{"compound": "PdPt2Br6", "space_group": "C2/c", "method": "r2SCAN+rVV10", "mean Bader charge (Pd) [e]": 0.45, "mean Bader charge (Pt) [e]": 0.36, "mean Bader charge (Br) [e]": -0.20}
{"compound": "Ba3HfF10", "space_group": "Cmcm", "method": "r2SCAN", "mean Bader charge (Ba) [e]": 1.74, "mean Bader charge (Hf) [e]": 2.92, "mean Bader charge (F) [e]": -0.81}
{"compound": "C12H14CaN8", "space_group": "P21/c", "method": "r2SCAN+rVV10", "mean Bader charge (Ca) [e]": 1.63, "mean Bader charge (C) [e]": 0.59, "mean Bader charge (N) [e]": -1.34, "mean Bader charge (H) [e]": 0.15}
{"compound": "Ca2PdAg", "space_group": "Fm-3m", "method": "r2SCAN", "mean Bader charge (Ca) [e]": 1.34, "mean Bader charge (Pd) [e]": -1.55, "mean Bader charge (Ag) [e]": -1.13}
{"compound": "SrMgIn4", "space_group": "Immm", "method": "r2SCAN", "mean Bader charge (Sr) [e]": 1.34, "mean Bader charge (Mg) [e]": 1.37, "mean Bader charge (In) [e]": -0.68}
{"compound": "MgRh2B2", "space_group": "Fddd", "method": "r2SCAN", "mean Bader charge (Mg) [e]": 1.65, "mean Bader charge (Rh) [e]": -0.85, "mean Bader charge (B) [e]": 0.03}
{"compound": "ThBi2", "space_group": "P4/nmm", "method": "r2SCAN+rVV10", "mean Bader charge (Th) [e]": 1.68, "mean Bader charge (Bi) [e]": -0.84}
{"compound": "Sr2AgIn", "space_group": "Fm-3m", "method": "r2SCAN", "mean Bader charge (Sr) [e]": 1.29, "mean Bader charge (Ag) [e]": -1.15, "mean Bader charge (In) [e]": -1.43}
{"compound": "CaCo2(P2O7)2", "space_group": "P1", "method": "r2SCAN+U", "mean Bader charge (Ca) [e]": 1.67, "mean Bader charge (Co) [e]": 1.87, "mean Bader charge (P) [e]": 3.89, "mean Bader charge (O) [e]": -1.50}
{"compound": "ZrSi2O6", "space_group": "C2/c", "method": "r2SCAN", "mean Bader charge (Zr) [e]": 2.74, "mean Bader charge (Si) [e]": 3.34, "mean Bader charge (O) [e]": -1.57}
{"compound": "C11H13NO2", "space_group": "C2", "method": "r2SCAN+rVV10", "mean Bader charge (C) [e]": 0.19, "mean Bader charge (H) [e]": 0.13, "mean Bader charge (O) [e]": -1.19, "mean Bader charge (N) [e]": -1.34}
{"compound": "BaZr(IO3)6", "space_group": "P-1", "method": "r2SCAN", "mean Bader charge (Ba) [e]": 1.71, "mean Bader charge (Zr) [e]": 2.76, "mean Bader charge (I) [e]": 2.72, "mean Bader charge (O) [e]": -1.15}